{"compound": "BiSn2Cu4Sb", "space_group": "P-6m2", "system": "1:1 superlattice", "method": "DFT (PBEsol)", "E_form [eV per atom]": -0.02}
{"compound": "Sn3In3Ni4", "space_group": "P2/m", "system": "1:1 superlattice", "method": "PET-OMat-S (machine-learned potential)", "V/N [A^3/atom]": 18.5}
{"compound": "CdCaSi2O6", "space_group": "P4/mmm", "system": "1:1 superlattice", "method": "DFT (PBEsol)", "ΘD (elastic) [K]": 780.7}
{"compound": "Al2NbTi", "space_group": "P4/mmm", "system": "2:2 superlattice", "method": "BEEF-vdW", "calculated E_gap [eV]": 0.00}
{"compound": "CuAgRbCsTe2", "space_group": "P3m1", "system": "1:1 superlattice", "method": "TPSSh", "calculated E_gap [eV]": 1.15}
{"compound": "Ag2AuPt", "space_group": "P-3m1", "system": "3:3 superlattice", "method": "MACE-MPA-0 (machine-learned potential)", "B0 [GPa]": 132}
{"compound": "RhCsS2", "space_group": "R-3m", "method": "PET-OMat-S (machine-learned potential)", "E_form [eV per atom]": -0.69}
{"compound": "L10 NiFe", "space_group": "P4/mmm", "method": "PET-OMat-S (machine-learned potential)", "E_form [eV per atom]": -0.06}
{"compound": "NbHfSeSTe2", "space_group": "P3m1", "system": "2:2 superlattice", "method": "r2SCAN+rVV10", "elastic stiffness c33 [GPa]": 39.77, "elastic stiffness c44 [GPa]": 12.91, "polycrystalline Poisson's ratio ν (Hill average)": 0.218}
{"compound": "CoNi3Se2S2", "space_group": "P-42m", "system": "2 + 2 superlattice", "method": "rVV10", "E_form [eV per atom]": -0.33}
{"compound": "NiTe", "system": "isolated sheet", "method": "DFT (r2SCAN)", "remark": "doubtful", "work function Φ [eV]": 4.76}
{"compound": "NiPdGe", "space_group": "P4/nmm", "method": "DFT (PBEsol)", "N(E) within ~0.4 eV of EF [states/eV per atom]": 0.223}